DFT results

| Crystal | Case | Method | Remark | Harmonic wavenumber [cm-1] | Anharmonic wavenumber (Morse estimate) [cm-1] | Harmonic wavenumber with D in place of H [cm-1] |
|---|---|---|---|---|---|---|
| amorphous SiO₂ slab bearing 4.1 OH per square nanometer of surface | band of the antisymmetric C-H stretch of CH3 bonded to N (the higher in wavenumber of 2 such; one mode per cell) at the reacting site after the step O-H* + (O)2Hf(NEtMe)2* → (O)3Hf(NEtMe)* + HNEtMe (earlier: Hf(NEtMe)4 binds at O-H and loses NEtMe as HNEtMe, then the grafted group loses NEtMe as HNEtMe to another O-H), cell area 1.5 nm² | r2SCAN+rVV10 | such values missed their lab check in r2SCAN+rVV10; one small patch, and a learned potential made the glass; the product may have lower forms | 3093 | 2959 | 2290 |